Calculated properties

When a vacuum-separated ZrO$_2$ (110) slab containing 8 cation planes and constructed from the non-centrosymmetric orthorhombic structure (space group Pca2_1) (polarization along c, fluorine substituted for oxygen 2:1 on both surfaces, 1 O replaced per surface per 37 Å² cell) is calculated with r2SCAN on r2SCAN+rVV10 geometries (remark: not checked against measurements), the specific surface energy (mean of both faces, relative to the crystal and free HF and H2O at 0 K) is 0.29 J/m2, the E$_{form}$ referenced to monoclinic P21/c bulk and free molecular HF and H$_2$O at 0 K is 135.2 meV per cation, the parent-crystal ΔE vs. bulk monoclinic (P21/c) is 50.0 meV per cation, the ΔE$_{rxn}$ per O exchanged for 2 F (clean-slab reference, HF consumed, H$_2$O formed, negative if favored) is -3.155 eV and the abs(E$_{vac}$(top face) − E$_{vac}$(bottom face)) is 0.00 eV. We ran r2SCAN+rVV10 on rescaled PBEsol geometries on Rh(465) [Fm$\bar{3}$m] (unreconstructed (111) vicinal) (remark: not checked against measurements; run without spin, though a magnetic state lies lower) and found that its specific surface energy is 2.85 J/m2. When the (001) surface of VAl3 [I4/mmm] (outer planes as cut: AlV/Al2/AlV/Al2 at depths of 0.0/2.1/4.1/6.2 Å, axes: 3.8 × 3.8 × 8.3 Å) is calculated with optB88-vdW//rev-vdW-DF2 (remark: not checked against measurements), the specific surface energy (at mid-range chemical potentials) is 2.27 J/m2. When CoSi(110) [P2$_1$3] (outer planes as cut: Si/CoSi/Co/Co at depths of 0.0/0.6/1.2/1.5 Å) is calculated with r2SCAN+rVV10//rev-vdW-DF2 (remark: not checked against measurements), the specific surface energy is 2.38 J/m2. We ran LDA on r2SCAN+rVV10 geometries on a free-standing rutile (P42/mnm) TiO$_2$(100) slab with 6 cation layers (biaxially strained by +2%, no adsorbates) (remark: not checked against measurements) and found that its specific surface energy (mean of both faces, relative to the equally strained crystal) is 1.01 J/m2 and its abs(E$_{vac}$(top face) − E$_{vac}$(bottom face)) is 0.00 eV. We ran HSE06 on r2SCAN+rVV10 geometries on a free-standing (001) film of 4 cation layers cut from polar orthorhombic (Pca21) HfO2 (polar axis c, with 1 × (OH⁻ added on the positive face and H⁺ added on the negative face) per 26 Å² cell) (remark: not checked against measurements) and found that its specific surface energy (mean of both faces, relative to the crystal and free H2O at 0 K) is 1.26 J/m2, its E$_{form}$ from bulk monoclinic P21/c and free molecular H$_2$O at 0 K is 587.1 meV per cation and its parent-crystal ΔE vs. bulk monoclinic (P21/c) is 72.4 meV per cation. We ran one-shot HSE06 on r2SCAN+rVV10 orbitals and geometries on a free-standing (-101) film of 8 cation layers cut from monoclinic (P21/c) Hf0.5Zr0.5O2 (Hf and Zr in alternate planes, with 3 × (O replaced by 2 F) on each face per 35 Å² cell) (remark: not checked against measurements) and found that its specific surface energy (mean of both faces, relative to the crystal and free HF and H2O at 0 K) is -0.92 J/m2, its E$_{form}$ referenced to monoclinic P21/c bulk and free molecular HF and H$_2$O at 0 K is -250.7 meV per cation, its ΔE$_{rxn}$ per O exchanged for 2 F (clean-slab reference, HF consumed, H$_2$O formed, negative if favored) is -1.699 eV and its ionisation potential shift relative to the clean slab (measured from the bulk valence band maximum, averaged over the two faces) is 1.72 eV. When Al$_3$Ni$_2$(01$\bar{1}$1) [P$\bar{3}$m1] (outer planes as cut: Al/Al/Ni/Al at depths of 0.0/1.1/1.4/1.9 Å, axes: 4.0 × 4.0 × 4.9 Å) is calculated with optB88-vdW//rev-vdW-DF2 (remark: not checked against measurements), the specific surface energy (at mid-range chemical potentials) is 1.90 J/m2.